Simulation summary

PBE run on CsPb2I2Cl3 in C2/c, #15 finished: magnetic moment = 0.00 Bohr magnetons per atom
r²SCAN run on GdPa4N5 in P4/nmm, #129 finished: magnetic moment = 0.00 Bohr magnetons per atom
r²SCAN run on BaAu2As4 in Fddd finished: magnetic moment = 0.00 Bohr magnetons per atom
PBE run on AgICl4 in C2/c, #15 finished: magnetic moment = 0.00 Bohr magnetons per atom
r²SCAN run on NbMnB in Cmcm, #63 finished: magnetic moment = 0.00 Bohr magnetons per atom
r²SCAN run on RbK3Cl5 in C2/m, #12 finished: magnetic moment = 0.00 Bohr magnetons per atom
PBE run on rhombohedral antimony in R-3m, #166 finished: magnetic moment = 0.00 Bohr magnetons per atom
r2SCAN+rVV10 run on K5CuO2Te in P4/mmm, #123 finished: magnetic moment = 0.00 Bohr magnetons per atom
r²SCAN run on Ag4SrCu2O8 in I4/mmm (remark: the magnetic order is undecided) finished: magnetic moment = 0.06 Bohr magnetons per atom
PBE run on LiHfPtIn in F-43m, #216 finished: magnetic moment = 0.00 Bohr magnetons per atom
r²SCAN run on AcAgO2 in R-3m, #166 finished: magnetic moment = 0.00 Bohr magnetons per atom
r²SCAN run on CdAl2GeN4 in I-42m, #121 finished: magnetic moment = 0.00 Bohr magnetons per atom